First-principles data

At the r²SCAN+U level, O8SbSrV2 in #12 shows an absorption of a small sphere in water (400 to 700 nm) of 5.3 μm²/μm³ and an absorption of a small sphere in water (700 to 1350 nm) of 8.8 μm²/μm³.
According to hybrid DFT (HSE06), Ag3AlS3 in #14 has a theoretical least direct gap of 1.80 eV and a theoretical band gap with spin-orbit coupling of 1.45 eV.
According to r²SCAN+rVV10, AsBi3 in #160 has a states at the Fermi level of 0.092 per eV per atom.
At the DFT (r2SCAN) level, Co7Pt3 in #12 shows a bulk modulus of 212 GPa.